Simulation summary

[r2SCAN with a full core hole] amorphous In-Ga-Zn-O (In:Ga:Zn = 1:1:2), O atom (neighbours Ga at 1.94 Å (which has 4 O), In at 2.10 Å (5 O), In at 2.16 Å (6 O); 1.68 Å from the defect) at an O vacancy (charge +2; the missing O was bonded to 4 In; nearest metals In at 2.3 Å, In at 2.4 Å, In at 2.4 Å, Zn at 2.8 Å and In at 3.3 Å) (remark: such values missed their lab check; a learned potential made the glass; includes a lasting rearrangement of the glass): O K-edge XAS onset shift vs. the same atom in the defect-free structure = -0.69 eV, O K-edge XAS centroid shift vs. the same atom in the defect-free structure = -0.30 eV
[r2SCAN with half a core hole] In-Zn-O in the amorphous phase (In:Zn at. ratio 1:3), O atom (neighbours Zn at 1.87 Å (which has 3 O), Zn at 2.02 Å (4 O), Zn at 2.08 Å (4 O), In at 2.26 Å (5 O); 1.49 Å from the defect) at an O vacancy (charge +2; the missing O was bonded to 1 In and 3 Zn; nearest metals Zn at 2.1 Å, Zn at 2.1 Å, In at 2.5 Å, Zn at 2.8 Å and In at 3.3 Å) (remark: such values missed their lab check; a learned potential made the glass): O K-edge XAS onset shift vs. the same atom in the defect-free structure = 0.40 eV, O K-edge XAS centroid shift vs. the same atom in the defect-free structure = 0.14 eV
[r2SCAN with a full core hole] Ga-Zn-O in the amorphous phase (Ga:Zn at. ratio 5:1), O atom (of a hydroxyl; neighbours Ga at 1.88 Å (which has 4 O), Ga at 1.91 Å (5 O); H at 0.997 Å; 1.0 Å from the defect) at interstitial H (charge +1; as a hydroxyl; nearest metals Ga at 2.5 Å, Ga at 2.6 Å, Ga at 2.6 Å, Ga at 2.7 Å and Ga at 3.3 Å) (remark: such values missed their lab check; a learned potential made the glass; includes a lasting rearrangement of the glass): O K-edge XAS onset shift vs. the same atom in the defect-free structure = 0.83 eV, O K-edge XAS centroid shift vs. the same atom in the defect-free structure = 1.13 eV
[r2SCAN with a full core hole] amorphous InGaZnO4 of low density (4.75 g/cm³), O atom (of a hydroxyl; neighbours In at 2.24 Å (which has 6 O), In at 2.25 Å (6 O), In at 2.25 Å (5 O); H at 0.977 Å; 0.98 Å from the defect) at interstitial H (charge +1; as a hydroxyl; nearest metals In at 2.8 Å, In at 2.8 Å, Ga at 2.8 Å, In at 2.9 Å and Ga at 2.9 Å) (remark: such values missed their lab check; a learned potential made the glass): O K-edge XAS onset shift vs. the same atom in the defect-free structure = 2.42 eV, O K-edge XAS centroid shift vs. the same atom in the defect-free structure = 1.01 eV
[r2SCAN with a full core hole] Ga-Zn-O in the amorphous phase (Ga:Zn at. ratio 1:2), O atom (neighbours Zn at 1.85 Å (which has 3 O), Ga at 1.87 Å (4 O), Ga at 1.91 Å (4 O); 1.99 Å from the defect) at an O vacancy (charge +2; the missing O was bonded to 1 Ga and 2 Zn; nearest metals Zn at 1.8 Å, Ga at 1.9 Å, Zn at 2.2 Å, Ga at 3.1 Å and Zn at 3.4 Å) (remark: such values missed their lab check; a learned potential made the glass; includes a lasting rearrangement of the glass): O K-edge XAS onset shift vs. the same atom in the defect-free structure = 0.29 eV, O K-edge XAS centroid shift vs. the same atom in the defect-free structure = 0.00 eV
[r2SCAN with half a core hole] amorphous In-Ga-Zn-O (In:Ga:Zn = 4:2:3), O atom (of a hydroxyl; neighbours In at 2.13 Å (which has 5 O), Zn at 2.16 Å (4 O), In at 2.22 Å (5 O); H at 0.976 Å; 0.98 Å from the defect) at interstitial H (charge +1; as a hydroxyl; nearest metals In at 2.6 Å, In at 2.7 Å, Zn at 2.9 Å, In at 3.2 Å and In at 3.3 Å) (remark: such values missed their lab check; a learned potential made the glass): O K-edge XAS onset shift vs. the same atom in the defect-free structure = 2.58 eV, O K-edge XAS centroid shift vs. the same atom in the defect-free structure = 1.49 eV
[r2SCAN with half a core hole] amorphous In-Ga-Zn oxide (In:Ga:Zn = 2:3:1), O atom (neighbours Ga at 1.83 Å (which has 4 O), Zn at 1.89 Å (5 O), In at 2.16 Å (5 O); 2.97 Å from the defect) at an O vacancy (charge 0; the missing O was bonded to 2 In and 1 Ga; nearest metals Ga at 1.5 Å, In at 2.4 Å, In at 2.5 Å, Zn at 2.9 Å and Ga at 2.9 Å) (remark: such values missed their lab check; a learned potential made the glass): O K-edge XAS onset shift vs. the same atom in the defect-free structure = -0.28 eV, O K-edge XAS centroid shift vs. the same atom in the defect-free structure = -0.04 eV
[r2SCAN with a full core hole] amorphous In-Ga-Zn-O (In:Ga:Zn = 2:1:3), O atom (of a hydroxyl; neighbours Zn at 1.98 Å (which has 4 O), Zn at 2.00 Å (4 O), Zn at 2.09 Å (4 O); H at 1.022 Å; 1.02 Å from the defect) at interstitial H (charge +1; as a hydroxyl; nearest metals Zn at 2.3 Å, Zn at 2.3 Å, Zn at 2.7 Å, Zn at 2.7 Å and Ga at 2.8 Å) (remark: such values missed their lab check; a learned potential made the glass): O K-edge XAS onset shift vs. the same atom in the defect-free structure = 1.94 eV, O K-edge XAS centroid shift vs. the same atom in the defect-free structure = 1.11 eV